First-principles data

With AM05, we obtain for Ag1 Cr2 S4 (Fd3̄m, No. 227) (moments at tetrahedral angles) a magnetic moment of 0.00 μB per atom.

With DFT-r2SCAN, we obtain for TiMo2Co (Imm2) (spins up-down-up-down) a magnetic moment of 0.00 μB per atom.

Calculations on Co3 Ir1 Ni1 (Imm2, No. 44) (+1% biaxial strain parallel to (010)) with DFT-r2SCAN yield a magnetic moment of 0.00 μB per atom.

Calculations on PtCoNi6 (Pmm2) with DFT-PBEsol yield a magnetic moment of 0.74 μB per atom.

With DFT-r2SCAN, we obtain for Co3AgCu4 (P2/m) a magnetic moment of 0.68 μB per atom.

With DFT-PBEsol, we obtain for rutile nickel(II) fluoride a magnetic moment of 0.00 μB per atom.

Calculations on Co4 Mn1 Si2 Ti1 (P4/nmm, No. 129) with DFT-r2SCAN yield a magnetic moment of 0.88 μB per atom.

With HSE12, we obtain for Ba1 Fe1 P2 Pt1 (F222, No. 22) a magnetic moment of 0.00 μB per atom.